DFT results

crystal	space group	theory	result
TmRbSeS	R3m	r²SCAN+rVV10	effective mass of electrons in the (001) plane 0.46 mₑ; c-axis electron effective mass 0.65 mₑ
ZnCs2Ge2O6	C2221	r2SCAN meta-GGA	c-axis electron effective mass 0.38 mₑ; electron effective mass along b 0.40 mₑ; electron effective mass along [100] 0.41 mₑ
PaON	Pnma	r2SCAN meta-GGA	electron effective mass along [100] 1.3 mₑ; c-axis electron effective mass 1.7 mₑ; electron effective mass along b 2.6 mₑ
AlNi2Ti2Sb	I-42d	r2SCAN meta-GGA	effective mass of electrons in the (001) plane 0.92 mₑ; c-axis electron effective mass 1.1 mₑ
Ge2Br3Cl	C2/m	r²SCAN+rVV10	electron effective mass along b 0.29 mₑ; electron effective mass at 16° from the normal to the bc plane 0.45 mₑ; electron m* at 16° relative to the c axis 1.8 mₑ
Rb2CsBAs2	C2/c	r²SCAN+rVV10	electron effective mass along b 0.42 mₑ; electron effective mass at 18° from the normal to the ab plane 0.48 mₑ; conduction-band effective mass at 18° from the a axis 0.59 mₑ
La2CdCoO6	R-3	r²SCAN+U	effective mass of electrons in the (001) plane 2.0 mₑ; c-axis electron effective mass 3.3 mₑ
PtTl2Rb2O6	C2/m	r2SCAN meta-GGA	electron m* at 16° relative to the c axis 0.59 mₑ; electron effective mass perpendicular to that direction 0.66 mₑ
ZrCuAgSe3	Cmcm	r2SCAN meta-GGA	electron effective mass along [100] 0.31 mₑ; electron effective mass along b 0.54 mₑ; c-axis electron effective mass 2.8 mₑ
Mg3TeO6	P21/c	r2SCAN meta-GGA	electron effective mass at 6° from the normal to the bc plane 0.43 mₑ; electron m* at 6° relative to the c axis 0.45 mₑ; electron effective mass along b 0.49 mₑ
PtSrBr6	C2/c	r²SCAN+rVV10	electron effective mass along b 0.92 mₑ; c-axis electron effective mass 1.1 mₑ; conduction-band effective mass along the bc-plane normal 16 mₑ
TlKSiSeS2	C2/m	r²SCAN+rVV10	electron effective mass along b 0.73 mₑ; electron m* at 15° relative to the c axis 0.94 mₑ; electron effective mass at 15° from the normal to the bc plane 3.4 mₑ